{"compound": "Nb5Ga2As", "space_group": "I4/mcm", "method": "r2SCAN", "E_f [eV per atom]": -0.5}
{"compound": "K2ThB2O6", "space_group": "R-3m, no. 166", "method": "r2SCAN", "E_f [eV per atom]": -2.9}
{"compound": "LaCuSi3", "space_group": "Cmmm", "method": "r2SCAN", "E_f [eV per atom]": -0.4}
{"compound": "CrSc2MnO6", "space_group": "P21/c, no. 14", "method": "r2SCAN+U", "E_f [eV per atom]": -3.0}
{"compound": "Sn4Fe2Y3", "space_group": "P-1, no. 2", "method": "r2SCAN", "E_f [eV per atom]": -0.5}
{"compound": "Rh3CaSr2O8", "space_group": "R3m, no. 160", "method": "r2SCAN", "E_f [eV per atom]": -1.8}
{"compound": "InRuNbMg", "space_group": "F-43m, no. 216", "method": "r2SCAN", "E_f [eV per atom]": -0.2}
{"compound": "UCs2S2Cl4", "space_group": "C2/m, no. 12", "method": "r2SCAN+rVV10", "E_f [eV per atom]": -1.9}
{"compound": "Hg2CsF5", "space_group": "Immm, no. 71", "method": "r2SCAN", "E_f [eV per atom]": -2.0}
{"compound": "Rb2Li2PbO4", "space_group": "C2/m", "method": "r2SCAN", "E_f [eV per atom]": -1.6}
{"compound": "RhLiS2", "space_group": "P-3m1, no. 164", "method": "r2SCAN", "E_f [eV per atom]": -1.0}
{"compound": "Ag4PdBa7", "space_group": "Cm, no. 8", "method": "r2SCAN", "E_f [eV per atom]": -0.2}
{"compound": "AgMg2La3", "space_group": "Cmmm, no. 65", "method": "r2SCAN", "E_f [eV per atom]": -0.2}
{"compound": "C4H5N3O4S", "space_group": "P21/c, no. 14", "method": "r2SCAN+rVV10", "E_f [eV per atom]": -0.5}
{"compound": "Ni2LaGe", "space_group": "Pmma, no. 51", "method": "r2SCAN", "E_f [eV per atom]": -0.6}
{"compound": "PaLi2Se3", "space_group": "Immm, no. 71", "method": "r2SCAN+rVV10", "E_f [eV per atom]": -1.5}
{"compound": "AgRhHf4", "space_group": "P4/mmm, no. 123", "method": "r2SCAN", "E_f [eV per atom]": -0.4}
{"compound": "In4Au5Pd2", "space_group": "P2/m, no. 10", "method": "r2SCAN", "E_f [eV per atom]": -0.3}
{"compound": "Ti2InI6", "space_group": "C2, no. 5", "method": "r2SCAN+U+rVV10", "E_f [eV per atom]": -0.8}
{"compound": "Zr(SeO3)2", "space_group": "P-3m1", "method": "r2SCAN+rVV10", "E_f [eV per atom]": -1.8, "expt.": "Zr(SeO3)2 (phase not stated): formation enthalpy -1609.5 kJ/mol (298.15 K, HF solution calorimetry)"}
{"compound": "Nb7Sr6O21", "space_group": "R-3, no. 148", "method": "r2SCAN", "E_f [eV per atom]": -3.1}
{"compound": "VNb4Ti", "space_group": "P-1, no. 2", "method": "r2SCAN", "E_f [eV per atom]": 0.1}
{"compound": "MgIrSn2", "space_group": "Cmcm", "method": "r2SCAN", "E_f [eV per atom]": -0.3}
{"compound": "Zn3Mg6Sr2", "space_group": "P-62m, no. 189", "method": "r2SCAN", "E_f [eV per atom]": -0.1}
{"compound": "BaAsS3", "space_group": "P21/c, no. 14", "method": "r2SCAN+rVV10", "E_f [eV per atom]": -1.2}
{"compound": "Ga5RhSc", "space_group": "P4/mmm, no. 123", "method": "r2SCAN", "E_f [eV per atom]": -0.6}
{"compound": "U2BaTe5", "space_group": "I4/mcm, no. 140", "method": "r2SCAN+rVV10", "E_f [eV per atom]": -1.3}
{"compound": "Y3InO", "space_group": "Pm-3m", "method": "r2SCAN", "E_f [eV per atom]": -1.6}
{"compound": "Ti6CN", "space_group": "P-31c, no. 163", "method": "r2SCAN", "E_f [eV per atom]": -0.8}
{"compound": "NbSnF6", "space_group": "C2/m, no. 12", "method": "r2SCAN", "E_f [eV per atom]": -2.9}
{"compound": "Ni3Dy2Si5", "space_group": "Ibam, no. 72", "method": "r2SCAN", "E_f [eV per atom]": -0.8}
{"compound": "Hf4Ta2Al3C3", "space_group": "C2/c", "method": "r2SCAN", "E_f [eV per atom]": -0.7}